Simulation summary

## ordered Cs2Si0.5Ge0.5S3 [Cm], 2 GPa
PBEsol results
remark: without LO-TO splitting
highest optical phonon frequency at Γ: 585 cm⁻¹

## L12 TiPd3 [Pm-3m], -1% biaxial strain parallel to (001)
HSE06 results
remark: without LO-TO splitting
highest optical phonon frequency at Γ: 226 cm⁻¹

## LaY2ZrO [P4/mmm]
SevenNet-0 (machine-learned potential) results
remark: doubtful: it relaxed to a cell whose proportions differ from the given one's by over 8%; without LO-TO splitting
highest optical phonon frequency at Γ: 162 cm⁻¹

## Zr2Zn3Ge [Pmm2]
HSE06 results
remark: without LO-TO splitting
highest optical phonon frequency at Γ: 269 cm⁻¹

## Zr4AgAl3 [I4/mmm]
HSE06 results
remark: without LO-TO splitting
highest optical phonon frequency at Γ: 321 cm⁻¹

## CaMgPCl [R-3m]
HSE06+D3 results
remark: without LO-TO splitting
highest optical phonon frequency at Γ: 360 cm⁻¹

## CsRb2As [Fm-3m]
HSE12s results
remark: without LO-TO splitting
highest optical phonon frequency at Γ: 85 cm⁻¹

## AgAuN4Te2 [P-1], +1.5% uniaxial strain along [010]
optB88-vdW results
remark: without LO-TO splitting
highest optical phonon frequency at Γ: 2303 cm⁻¹

## Sr2CaPd3Si6 [C2/m]
PBEsol results
remark: without LO-TO splitting
highest optical phonon frequency at Γ: 332 cm⁻¹

## CsInBr2 [C2/c]
PET-OMat-S (machine-learned potential) results
remark: doubtful: it relaxed to a cell whose proportions differ from the given one's by over 8%; without LO-TO splitting
highest optical phonon frequency at Γ: 93 cm⁻¹

## MgLaAuGa [F-43m]
r²SCAN results
remark: without LO-TO splitting
highest optical phonon frequency at Γ: 180 cm⁻¹

## Ga2GeTe [I-42d], +3% biaxial strain parallel to (001)
r²SCAN results
remark: without LO-TO splitting
highest optical phonon frequency at Γ: 278 cm⁻¹

## Mg3Pb4S7 [R-3m]
r²SCAN results
remark: without LO-TO splitting
highest optical phonon frequency at Γ: 332 cm⁻¹

## MgScCu [P-62m]
MACE-MPA-0 (machine-learned potential) results
remark: without LO-TO splitting
highest optical phonon frequency at Γ: 271 cm⁻¹

## Sn2Si5C [Cmm2]
PET-OMat-S (machine-learned potential) results
remark: without LO-TO splitting
highest optical phonon frequency at Γ: 570 cm⁻¹

## La2Ni2AlSi [P4mm]
PBEsol results
remark: without LO-TO splitting
highest optical phonon frequency at Γ: 328 cm⁻¹

## Li3PTeSe3 [Cm], +0.75% biaxial strain in the (100) plane
PBEsol results
remark: without LO-TO splitting
highest optical phonon frequency at Γ: 419 cm⁻¹

## NaScSeTe [I212121]
PBEsol results
remark: without LO-TO splitting
highest optical phonon frequency at Γ: 301 cm⁻¹

## Ba10CaLa [I4/mmm], -1% biaxial strain parallel to (100)
PBEsol results
remark: without LO-TO splitting
highest optical phonon frequency at Γ: 117 cm⁻¹

## CaYGe2 [Amm2]
PET-OMAD-S (machine-learned potential) results
remark: without LO-TO splitting
highest optical phonon frequency at Γ: 220 cm⁻¹

## BaCaSbF [P4/nmm], in the BaCaAsF lattice
SevenNet-l3i5+D3(BJ) (machine-learned potential) results
remark: without LO-TO splitting
highest optical phonon frequency at Γ: 259 cm⁻¹

## SrLa2 [I4/mmm]
PBEsol results
remark: without LO-TO splitting
highest optical phonon frequency at Γ: 105 cm⁻¹

## La2RuCuC [P4/mmm]
PBEsol results
remark: without LO-TO splitting
highest optical phonon frequency at Γ: 721 cm⁻¹

## NaInGeO4 [I-4]
r²SCAN results
remark: without LO-TO splitting
highest optical phonon frequency at Γ: 794 cm⁻¹